Calculated properties

Cl-doped 2H-WSe₂ (P63/mmc) with 1% of Se sites substituted (3.2×10²⁰ cm⁻³), layered bulk, neutral dopants in a periodic supercell, undoped r2SCAN+rVV10 lattice parameters, without SOC / r2SCAN on r2SCAN+rVV10 geometries (remark: the same calculation in HSE06 missed its lab check) / calculated shift in band-gap energy when the undoped host is given as many electrons, balanced by a uniform positive background charge: -0.001 eV / electron optical mass in the jellium-doped pure host at equal carrier density: 0.544 m_0 / unscreened ω_p of the jellium-compensated pristine host at equal electron concentration: 0.904 eV
La-substituted cubic SrTiO₃ (Pm-3m) ([La] = 2.1×10²¹ cm⁻³, 12.5% of Sr sites), periodic charge-neutral doping, pristine r2SCAN lattice constants, SOC not included / LAK on r2SCAN geometries (remark: the same calculation in HSE06 missed its lab check; forms that distort the whole host were lower) / calculated shift in band-gap energy when the undoped host is given as many electrons, balanced by a uniform positive background charge: 0.181 eV / electron optical mass in the jellium-doped pure host at equal carrier density: 0.824 m_0 / unscreened ω_p of the jellium-compensated pristine host at equal electron concentration: 1.87 eV
Zn₂SnO₄ (P₄₁₂₂) containing 7.7×10²⁰ cm⁻³ substitutional Al on Zn sites (3.12% site fraction), periodic supercell, dopant charge state q = 0, site next to 6 O, undoped r2SCAN cell parameters, SOC not included / LAK on r2SCAN geometries (remark: the same calculation in HSE06 missed its lab check) / calculated shift in band-gap energy when the undoped host is given as many electrons, balanced by a uniform positive background charge: -0.004 eV / absorption-edge blueshift for the pristine host with as many added electrons and a uniform compensating background: 0.940 eV / electron optical mass in the jellium-doped pure host at equal carrier density: 0.399 m_0 / unscreened ω_p of the jellium-compensated pristine host at equal electron concentration: 1.63 eV
InSb:Si (F-43m, N_Si = 9.0×10²⁰ cm⁻³, 6.25% of In sites), ordered doping with neutral centers, lattice parameters constrained to undoped r2SCAN+rVV10 values, excluding spin-orbit coupling / LAK on r2SCAN geometries (remark: the same calculation in HSE06 missed its lab check) / calculated shift in band-gap energy when the undoped host is given as many electrons, balanced by a uniform positive background charge: -0.010 eV
MgZnO₂:Ga (Pmc2₁, No. 26) with Ga substituting for 3.12% of the Zn (6.6×10²⁰ cm⁻³), neutral dopants arranged periodically in an ordered alloy, fixed undoped r2SCAN cell, without spin-orbit interaction / LAK on r2SCAN geometries (remark: the same calculation in HSE06 missed its lab check) / calculated shift in band-gap energy when the undoped host is given as many electrons, balanced by a uniform positive background charge: -0.004 eV / absorption-edge blueshift for the pristine host with as many added electrons and a uniform compensating background: 0.742 eV / electron optical mass in the jellium-doped pure host at equal carrier density: 0.440 m_0 / unscreened ω_p of the jellium-compensated pristine host at equal electron concentration: 1.44 eV
ZnSe:P (F-43m, N_P = 6.9×10²⁰ cm⁻³, 3.12% of Se sites), periodic charge-neutral doping, pristine r2SCAN lattice constants, SOC not included / r2SCAN meta-GGA (remark: the same calculation in HSE06 missed its lab check) / calculated hole-induced band gap change in the pristine host (jellium model, equal carrier density): 0.019 eV / increase in the optical gap ΔE_g,opt (undoped host, equal hole density in jellium): 0.290 eV / m*_opt (undoped host + jellium, same hole concentration): 0.698 m_0 / unscreened plasma energy of the undoped host at the same hole concentration with a jellium background: 1.16 eV
P6₃mc phase of ZnO with 1.39% of its zinc atoms replaced by tantalum (5.9×10²⁰ cm⁻³), neutral dopant in a 3m configuration, repeated periodically, cell clamped at the dopant-free r2SCAN lattice, SO coupling ignored / LAK on r2SCAN geometries (remark: the same calculation in HSE06 missed its lab check; another form is close in energy, and other methods may prefer it) / calculated shift in band-gap energy when the undoped host is given as many electrons, balanced by a uniform positive background charge: -0.004 eV / absorption-edge blueshift for the pristine host with as many added electrons and a uniform compensating background: 0.920 eV / electron optical mass in the jellium-doped pure host at equal carrier density: 0.398 m_0 / unscreened ω_p of the jellium-compensated pristine host at equal electron concentration: 1.43 eV
anatase TiO₂ (I41/amd) with a 1.56% Ta fraction on the Ti sublattice (4.6×10²⁰ cm⁻³), periodic charge-neutral doping, pristine r2SCAN lattice constants, SOC not included / TASK on r2SCAN geometries (remark: the same calculation in HSE06 missed its lab check) / calculated shift in band-gap energy when the undoped host is given as many electrons, balanced by a uniform positive background charge: 0.027 eV / electron optical mass in the jellium-doped pure host at equal carrier density: 0.812 m_0 / unscreened ω_p of the jellium-compensated pristine host at equal electron concentration: 0.881 eV
P6₃mc phase of InN with 1.39% of its nitrogen atoms replaced by selenium (4.5×10²⁰ cm⁻³), periodic charge-neutral doping, pristine r2SCAN lattice constants, SOC not included / TASK on r2SCAN geometries (remark: the same calculation in HSE06 missed its lab check) / calculated shift in band-gap energy when the undoped host is given as many electrons, balanced by a uniform positive background charge: -0.024 eV / absorption-edge blueshift for the pristine host with as many added electrons and a uniform compensating background: 1.263 eV / electron optical mass in the jellium-doped pure host at equal carrier density: 0.307 m_0 / unscreened ω_p of the jellium-compensated pristine host at equal electron concentration: 1.41 eV
Ce-substituted cubic SrTiO₃ (Pm-3m) ([Ce] = 1.0×10²¹ cm⁻³, 6.25% of Sr sites), periodic charge-neutral doping, pristine r2SCAN lattice constants, SOC not included / TASK on r2SCAN geometries (remark: the same calculation in HSE06 missed its lab check; forms that distort the whole host were lower) / calculated shift in band-gap energy when the undoped host is given as many electrons, balanced by a uniform positive background charge: 0.101 eV / electron optical mass in the jellium-doped pure host at equal carrier density: 0.763 m_0 / unscreened ω_p of the jellium-compensated pristine host at equal electron concentration: 1.38 eV
crystalline AlP (F-43m) containing 6.25 Be_Al impurities per hundred Al sites (1.5×10²¹ cm⁻³), periodic charge-neutral doping, pristine r2SCAN lattice constants, SOC not included / r2SCAN meta-GGA (remark: the same calculation in HSE06 missed its lab check) / calculated hole-induced band gap change in the pristine host (jellium model, equal carrier density): 0.053 eV / m*_opt (undoped host + jellium, same hole concentration): 0.672 m_0 / unscreened plasma energy of the undoped host at the same hole concentration with a jellium background: 1.77 eV
P6₃mc phase of InN with 2.78% of its indium atoms replaced by carbon (8.9×10²⁰ cm⁻³), neutral-dopant supercell, cell held at the pristine r2SCAN lattice, mirror-only site symmetry, spin-orbit coupling omitted / TASK on r2SCAN geometries (remark: the same calculation in HSE06 missed its lab check) / calculated shift in band-gap energy when the undoped host is given as many electrons, balanced by a uniform positive background charge: -0.047 eV / absorption-edge blueshift for the pristine host with as many added electrons and a uniform compensating background: 1.662 eV / electron optical mass in the jellium-doped pure host at equal carrier density: 0.391 m_0 / unscreened ω_p of the jellium-compensated pristine host at equal electron concentration: 1.77 eV